First-principles data

Within DFT-HSE06, the polar-face SiO2/4H-SiC interface with a C adatom dangling bond over a second-layer C, backed by three Si (0.5 Å into the amorphous SiO2 from interface 1, the Si face, (0001), of 4H-SiC against SiO2, total charge 0, reaction: C• + HF → C-F + H) (remark: one path at one site in one model; a route with other bond changes is lower; the released atom ends up bonded, not free; an end point may not be fully relaxed; the climb out of an intermediate well exceeds this barrier; more than one step, with one saddle converged; not checked against measurements) is found to have a reverse barrier of 1.99 eV.

Within DFT-r2SCAN, an O atom (neighbours Ga at 1.93 Å (which has 4 O), Ga at 1.94 Å (4 O), Ga at 1.97 Å (4 O), Zn at 2.20 Å (4 O); 1.89 Å from the defect) at an O vacancy (charge +2; the missing O was bonded to 2 Ga and 1 Zn; nearest metals Ga at 1.7 Å, Ga at 2.0 Å, Zn at 2.3 Å, Ga at 2.6 Å and Ga at 2.7 Å) in gallium zinc oxide (amorphous, 1 Ga per 1 Zn) (remark: such values missed their lab check; a learned potential made the glass; the sign means little, as η is near 1) is found to have a quadrupole coupling C_Q of ¹⁷O of -2.77 MHz and a field-gradient asymmetry η of 0.86.

Vacancy-assisted potassium migration in niobium trialuminide (NbAl3) [I4/mmm] (occupying the Al lattice site, associated with a missing Al atom) was studied in DFT-r2SCAN (remark: this method missed its lab check; an upper bound), where its activation energy of diffusion at a fixed vacancy concentration equals 1.44 eV.

Within HSE06 on r²SCAN geometries, an O atom (bonded to 2 Ga and 1 Zn; 3.56 Å from the defect) at interstitial H (charge -1; as H on metal; nearest metals Ga at 1.6 Å, Ga at 2.7 Å, Zn at 2.8 Å, Zn at 3.0 Å and Ga at 3.0 Å) in amorphous Ga-Zn oxide (Ga:Zn = 2:1) (remark: such values missed their lab check; a learned potential made the glass; usually not the lowest form at this charge; includes a lasting rearrangement of the glass) is found to have a quadrupole coupling C_Q of ¹⁷O of 4.73 MHz.

Within RPBE//rev-vdW-DF2, the loss of one H atom from adsorbed CH3CH2OH to the Ru(0001) surface, leaving CH3CHOH* and H*, at a CO precoverage of 9.8 per nm² (surface cell area 1.02 nm²) (remark: the barrier may be too high, as the path starts above the reactants' lowest state; the reactant is unbound in this method, so this means little) is found to have an activation barrier from the adsorbed reactant of 1.78 eV.

Within rev-vdW-DF2, SiBrCl adsorbed on Si-terminated Mo5Si3(110) is found to have a shortest bond from adsorbate Si to surface Mo of 2.50 Å, a Cl-Si bond length within the adsorbate of 2.10 Å and a Si-Br bond length within the adsorbate of 2.27 Å.

Within HISS, extra O atom at an interstitial site near the amorphous La2O3/amorphous SiO2 interface (depth 2.7 Å in a-La2O3 from interface 1, q = 0: 2 La and 1 O neighbours, q = -2: 3 La and 1 Si neighbours) (remark: one site in one model; a metastable level in HSE06; the same calculation in HSE06 missed its lab check) is found to have a transition level above valence band of amorphous La2O3 (0/-1) of 2.30 eV.

Within rev-vdW-DF2 with spin-orbit coupling, a single ZrS2 sheet placed on a single polar sheet of CuInP2Se6 (√3×√3/1×1 supercell, twist angle 30°, polar layer strained to match, its polarization pointing toward ZrS2, which is on its Cu side) (remark: not checked against measurements; rough, as the gap is nearly or fully closed) is found to have a valence band maximum relative to the vacuum above (at Γ in the supercell's folded zone) of -5.576 eV, a share of the valence band maximum on layer 1 from the bottom of 100 %, a share of the valence band maximum on layer 2 from the bottom of 0.00 %, a conduction band minimum relative to the vacuum above (at M in the supercell's folded zone) of -5.495 eV, a share of the conduction band minimum on layer 1 from the bottom of 3 % and a share of the conduction band minimum on layer 2 from the bottom of 97 %.